Computed values

tetragonal Mo2WGe2 (#127)
functional: PBEsol
lowest Γ-point phonon frequency excluding acoustic modes (imaginary reported as negative): -85.99 cm-1

hexagonal SnTe2 (#186)
functional: SCAN+rVV10
remark: doubtful: it relaxed to a cell whose proportions differ from the given one's by over 8%
calculated electronic band gap: 0.00 eV

orthorhombic CaLaPd2Si4 (#38)
functional: HSE12
calculated electronic band gap: 0.00 eV

tetragonal CaScSb2 (#139)
functional: HSE06
calculated electronic band gap: 0.00 eV

Mn3Pd4In (I4/mmm), at 8 GPa
functional: LDA
remark: not the ground state
total magnetic moment per atom: 1.52 Bohr magnetons per atom

Re2Co2Pd2GaAl (P-4m2)
functional: PBEsol
elastic constant C13: 207.4 GPa
elastic constant C33: 343.1 GPa
elastic constant C44: 77.37 GPa
maximum atom-resolved spin moment: 0.686 μB
Poisson's ratio from the Hill-averaged bulk and shear moduli: 0.386
longitudinal wave velocity of the polycrystalline aggregate: 4.950 km s⁻¹

hexagonal YIn2Ga6 (#191)
functional: TM
D(E) averaged from about 0.2 eV below to about 0.2 eV above E_F: 0.384 states/eV per atom

tetragonal MnRhPt6 (#139)
functional: PBEsol
formation energy from the elements: -0.17 eV per atom